{"compound": "hydroxylated monoclinic HfO2(-111) with 2.3 terminal and 2.3 bridging OH/nm²", "system": "reaction CoCp(CO)2 → Co(C5H5)(CO)* + CO (neutral ligand's displacement), cell cross-section 1.31 nm² parallel to the surface", "method": "transition-state theory on HSE06-D3(BJ)//r²SCAN+rVV10", "remark": "not checked against measurements; a spin crossing wasn't calculated; its electronic state is in doubt; the barrier may be largely the molecule's release from another site; the products lie above the transition state", "common logarithm of the rate constant in s⁻¹ for the adsorbed reactant to cross the barrier at 300 °C": 3.2, "common logarithm of the rate constant in s⁻¹ for the adsorbed reactant to cross the barrier at 400 °C": 4.9}
{"compound": "CaO:Sr (rock salt, 2 Sr_Ca in 16 f.u.)", "system": "one quasi-random cell, stress-free, space group Fmmm, pseudocubic axes a ≤ b ≤ c", "method": "DFT-LDA", "remark": "the same calculation in r2SCAN+rVV10 missed its lab check", "a-axis soft-mode frequency [cm^-1]": 251, "ω_soft (E ∥ b) [cm^-1]": 251, "polar soft-mode frequency ωSM along c [cm^-1]": 249, "proportion of the ionic dielectric response along a arising from the soft phonon": 0.34, "soft-mode fraction of the ionic dielectric constant along b": 0.34, "fraction of the c-axis ionic permittivity due to the soft mode": 0.68}
{"compound": "the reaction SiOCH(CH3)2* → CH3CH(CH3)O* + Si* on Si/Ti-terminated Ti5Si3(0001)", "method": "harmonic transition-state theory on optB88-vdW//rev-vdW-DF2", "remark": "the same calculation in rev-vdW-DF2 missed its lab check on barriers; the program warned about an electronic state", "log10 kf(200 °C) in s⁻¹": 9.7, "log10 kf(300 °C) in s⁻¹": 10.2, "log10 kf(400 °C) in s⁻¹": 10.6, "log10 of the reverse rate coefficient in s⁻¹ per surface site at 300 °C, for unit coverages of the reacting species": -0.7}
{"compound": "aqueous cleavage of the Ge-Si bond of Ge(OH)-Si at a corner of a ten-atom cage cut from silicon and capped with H, as on a (111) face, with Si elsewhere (a cluster model of SiGe) by water", "system": "microsolvated by 3 additional waters, in pure water, direct adduct-free channel", "method": "PBE0-D3(BJ)/SMD//B3LYP-D4", "remark": "this method missed its lab check", "ΔG(separated reactants → reactant complex) at 25 °C [kJ/mol]": 8.6, "Gibbs energy of activation Δ‡G at 25 °C referenced to the separated reactants (Ge–O bond making, Ge–Si bond breaking, hydrogen transfer) [kJ/mol]": 147.1, "relative Gibbs energy of the post-reaction complex (25 °C, separated reactants as zero) [kJ/mol]": 32.9}
{"compound": "second intermediate in the aqueous cleavage of the Si-O bond of SiF3-OTi(OH)3 (a cluster model of a silicate of Ti) by water", "system": "3 further explicit waters, in pure water, associative path; at this point: adduct", "method": "ωB97M-V/SMD//B3LYP-D4", "WBI of the Si–O bond to the leaving group": 0.52, "intrinsic atomic orbital partial charge on the central silicon atom [e]": 2.01, "leaving-oxygen IAO charge [e]": -0.84}
{"compound": "one additional O atom incorporated in an amorphous Ni50Zr50 matrix", "system": "in one cell, at the highest saddle of the easiest endless path, with nearby atoms Ni 1.99, Zr 2.08, Zr 2.21, Zr 2.46, Zr 2.50 Å away, without zero-point energy", "method": "PBEsol on rescaled r²SCAN geometries", "remark": "not checked against measurements; for H in metallic glasses such barriers are mostly above the measured ones; a learned potential made the glass", "activation energy for permeation per atom relative to triplet O2 gas [eV]": -3.42}
{"compound": "a single Mg adatom on monolayer h-BN", "system": "unreacted with the surface", "method": "rev-vdW-DF2", "remark": "the same calculation in r2SCAN+rVV10 missed its lab check", "Eb = E_slab + E_atom − E_slab+atom [eV]": 0.15}
{"compound": "interstitial O near the interface of amorphous Al2O3 on amorphous SiO2", "system": "2.0 Å into the amorphous Al2O3 from interface 1, bonded to 1 Al + 1 O at charge +1, bonded to 3 Al at charge -2, Fermi level at the VBM of amorphous Al2O3, against O2 molecules", "method": "r2SCAN meta-GGA", "remark": "one site in one model; not checked against measurements", "ΔEf, charge state +1 [eV]": 0.61}
{"compound": "water molecule added to amorphous indium–gallium oxide (In:Ga = 2:1), either intact or as two hydroxyl groups", "system": "Fermi energy at the CB minimum, versus gaseous H2O", "method": "HSE06 (relaxed in HSE06)", "remark": "a learned potential made the glass; not checked against measurements, and a related check on crystals missed; without dispersion", "formation-energy standard deviation over sites beside voids, charge 0, dissociated as 2 OH [eV]": 0.39}
{"compound": "MoP", "space_group": "P-6m2", "system": "Re migration by the vacancy mechanism, on Mo's site, paired with a vacancy of Mo", "method": "RPBE on r²SCAN geometries", "remark": "not checked against measurements; activation energies built on it missed their lab check", "migration barrier within the (001) plane [eV]": 3.82, "upper bound on the 3D migration barrier [eV]": 5.26, "highest transition-state energy among the impurity hops, referenced to the ground-state impurity–vacancy complex [eV]": 3.82}
{"compound": "WO2Cl2* → WOCl2* + O* on Cl-precovered, Si-terminated tetragonal WSi2(112) (8.0 Cl/nm²)", "system": "1.24 nm² of surface per periodic cell", "method": "r²SCAN+rVV10//rev-vdW-DF2", "remark": "the same calculation in rev-vdW-DF2 missed its lab check on clean surfaces' barriers; the surface itself rearranges; the layer rearranges into a higher form than its reference, and a lower one may exist; an adsorbed state may be short-lived; the layer has a lower arrangement that the search missed; may include a further rebuilding of the surface", "reaction barrier measured from the adsorbed reactant [eV]": 0.84}
{"compound": "(001)-(2×1) surface of Ge, clean away from the reaction site", "system": "reaction Si2H5* → SiH2* + SiH3* (decomposition of an adsorbed fragment; the group's SiH3 moves to a surface Ge atom that is bonded to its site, and its Si atom bonds to a surface Ge atom that is bonded to its site) at neighbouring atoms of two dimers in one row (Ge-Si2H5 and Ge-H), cell cross-section 2.56 nm² parallel to the surface", "method": "r²SCAN+rVV10", "E_ZPE(TS) − E_ZPE(initial state) [eV]": -0.01}